Calculated properties

formula  system  method  remark  result
interstitial O near the interface of amorphous Al2O3 on amorphous InGaZn4O7  6.7 Å into the amorphous InGaZn4O7 from interface 1, bonded to 2 O at charge +2, bonded to 1 Ga + 1 In + 2 Zn at charge -2, Fermi level at the VBM of amorphous InGaZn4O7, against O2 molecules  HSE06  one site in one model; not checked against measurements  defect formation energy in charge state +2 -1.06 eV; defect formation energy in charge state +1 -0.15 eV; defect formation energy in charge state 0 0.69 eV; defect formation energy in charge state -1 2.78 eV; defect formation energy in charge state -2 3.77 eV
atomic O on acac-precovered Mo(321) (1.8 acac/nm²)  1.67 nm² cell, acac: acetylacetonate  rev-vdW-DF2  this method missed its lab check on clean surfaces; the layer has a lower arrangement that the search missed  formation energy with H2O(g) and H2(g) as reference states -1.92 eV
RuO(EtCp) adsorbed on Ru(10-15) precovered with 11.8 O per nm²  1.35 nm² cell  rev-vdW-DF2  this method missed its lab check on clean surfaces; the layer rearranges into a higher form than its reference, and a lower one may exist; the search may have missed a lower arrangement of the layer  E_f (vs. Ru(s), CH4(g), H2O(g), H2(g)) 7.21 eV
CCCH2CH2CHO on the (100) surface of iridium  -  RPBE//rev-vdW-DF2  the same calculation in rev-vdW-DF2 missed its lab check  energy of formation from CH4(g), H2O(g) and H2(g) 6.24 eV
SiCl3 adsorbed on Ni-terminated δ-Ni2Si(100) (axes b < a < c) precovered with 3.8 SiCl per nm²  lateral cell area: 1.05 nm²  rev-vdW-DF2  this method missed its lab check on clean surfaces  energy of formation from HCl(g), SiH4(g) and H2(g) -4.06 eV; change in E_ads with respect to the pristine surface (positive = less strongly bound) -0.10 eV
Si3N4/GaN(1-100) interface with a nearby nitrogen vacancy  site with bonds to 3 Si in the amorphous Si3N4 layer, 5.2 Å from interface 2, EF at the top of the GaN valence band, with respect to N2 molecules  HISS  one site in one model; not checked against measurements  defect formation energy in charge state +1 -0.54 eV; defect formation energy in charge state 0 3.40 eV; defect formation energy in charge state -1 7.81 eV
a Si vacancy near the interface of pseudomorphic Si on Si0.75Ge0.25(001)  7.6 Å into the Si0.75Ge0.25 from interface 1, at a site bonded to 1 Ge + 3 Si, Fermi level at the VBM of Si0.75Ge0.25, against Si  r2SCAN  one site in one model; a broken-symmetry spin state; not checked against measurements  defect formation energy in charge state 0 3.74 eV
Zr(C2H5)F3 on Al-terminated ZrAl3(110) with the ZrAl₃-type (D0₂₃) structure  -  RPBE//rev-vdW-DF2  the same calculation in rev-vdW-DF2 missed its lab check  E_f (vs. Zr(s), CH4(g), HF(g), H2(g)) -4.13 eV